First-principles data

Within rev-vdW-DF2, the band of the Si-C stretch of CH2 bonded to C and Si (mixed with the skeletal bend at Si bonded to C, two Cl and O; symmetric Si-O stretch of O bonded to two Si; one mode per cell) at the reacting site after the step O-H* + Si(nPr)Cl3 → O-Si(nPr)Cl2* + HCl on SiO2 (amorphous, surface OH: 4.1 nm⁻²) (1.5 nm² per periodic cell) (remark: such values missed their lab check in r2SCAN+rVV10; one small patch, and a learned potential made the glass; the product may have lower forms) is found to have a harmonic wavenumber of 764 cm⁻¹. Within HSE, a nearest-neighbor Lu_Hf–Lu_Hf pair in monoclinic HfO2 (total magnetic moment 1 μB for q = -1 and 0 μB for q = -2, metastable configuration at q = -2) (remark: one charge is never the lowest (negative U); the pair isn't bound at some charges; the host also self-traps holes; such energies were too low in their lab check) is found to have a vertical photoionisation energy for hole release from charge state -1 of 2.20 eV.